{"formula": "Ti-site-substituted SrTiO3 in the perovskite structure (1 Si per 4 f.u.)", "case": "stress-free, space group P4/m, pseudocubic axes a ≤ b ≤ c", "xc": "PBEsol on r2SCAN+rVV10 geometries", "remark": "not checked against measurements", "mean Born effective charge of Ti along a [e]": 6.86, "mean Born effective charge of Ti along b [e]": 6.86, "mean Born effective charge of Ti along c [e]": 6.78, "mean Born effective charge of O along a [e]": -3.01, "mean Born effective charge of O along b [e]": -3.01, "mean Born effective charge of O along c [e]": -2.99}
{"formula": "reaction Me-amd* → CH3CNCH3* + CH3N* on Si-terminated MnP-type RhSi(011) (axes b < a < c)", "case": "Me-amd: N,N'-dimethylacetamidinate", "xc": "r2SCAN+rVV10//rev-vdW-DF2", "remark": "not checked against measurements", "reaction energy (each species adsorbed separately) [eV]": 0.99}
{"formula": "HF adsorbed on fluorinated bixbyite Y2O3(111) with 9.3 F per nm²", "case": "coverage 0.52 per nm², reacted: split into F (on Y) and H (on O), 1 F-H bond opened", "xc": "ωB97M-V//r2SCAN+rVV10", "remark": "not checked against measurements; one of several forms of this termination; other products may be lower", "reactive adsorption energy from the gas (negative if exothermic) [eV]": -1.58}
{"formula": "the reaction MoOCl4* + H* → MoOCl3* + HCl* on Mo(110) precovered with 10.7 H per nm²", "case": "1.12 nm² cell", "xc": "harmonic transition-state theory on rev-vdW-DF2", "remark": "this method missed its lab check on clean surfaces' barriers; an adsorbed state may be short-lived; it may split as it lands; the layer rearranges into a higher form than its reference, and a lower one may exist; only an estimate, as no saddle converged; may be too fast, as any rise to the separated fragments isn't counted", "log10 of the forward rate constant in s⁻¹ (200 °C, per site at unit coverages)": -7.5, "log10 of the forward rate constant in s⁻¹ (300 °C, per site at unit coverages)": -3.5, "log10 of the forward rate constant in s⁻¹ (400 °C, per site at unit coverages)": -0.7}